Simulation summary

formula, symmetry, theory, remark, net magnetic moment μ [Bohr magnetons per atom]
Fe₂TaAl, I4/mmm, r²SCAN, -, 0.0
TlSr₂MoReTcO₁₂, C2/c, r²SCAN, -, 0.0
In3Hf6N4, P-6m2, r²SCAN, -, 0.0
Hf₃N₄, P1̄, GGA-PBEsol, -, 0.0
SrLa₇Ti₈Sb₈O₄₈, P1, HSE, the magnetic order is undecided, 0.0
KNb₂₄C₁₂O₈, P3̄m1, r²SCAN, -, 0.0
ZnSnP₂, P3̄m1, GGA-PBEsol, -, 0.0
HgZn(SH)SCl, P21/m, HSE06+D3, -, 0.0